At the r2SCAN+rVV10 level, the reaction P-O + H2S → P-SH + H-O of one molecule with one P-O bond in borophosphosilicate glass with three B and two P to 14 Si (modelled as Si28B6P4O75) (at one 1.57 Å bond picked as typical, with the attacked P bonded to 4 O, and the leaving O to 1 P and 1 Si at an angle of 123° to the bond, before the molecule comes) (remark: the glass is a bond-switching model) shows a q_Bader(attacked P) of 3.77 e and a Bader charge of the leaving oxygen of -1.59 e.